Simulation summary

At the rev-vdW-DF2 level, acetylacetone (enol) adsorbed on bare WC(0001), ending in W (molecular adsorption, coverage 1.14 nm⁻²) shows a shortest O(adsorbate)-W(surface) bond length of 2.07 angstrom.